Calculated properties

r2SCAN on HSE06 geometries predicts that Ga replacing Al complexed with a missing N atom in aluminium nitride (charge 0, spin 1/2, about C1 symmetry, nucleus: N with 3 Al at 1.86 to 1.88 Å and 1 Ga at 1.97 Å, 1.97 Å from the atom with the most spin) has a C_Q(¹⁴N) of 1.07 MHz and a Voronoi spin population of the atom of 0.051 electrons.